First-principles data

YH6Cu3O6Cl3 in P-3m1, trigonal, selenium incorporated on the chlorine sublattice (14-fold site), sublattice concentration 1/6 by r2SCAN+D3(BJ) (remark: not the ground state) -> total spin moment m_s of the cell 7 Bohr magnetons, max. atomic spin moment m_s 0.705 Bohr magnetons
SrCF in C2/m, monoclinic, boron incorporated on the carbon sublattice, sublattice concentration 1/8 by PBEsol (remark: doubtful: the cell isn't fully relaxed) -> total spin moment m_s of the cell 1 Bohr magnetons, max. atomic spin moment m_s 0.179 Bohr magnetons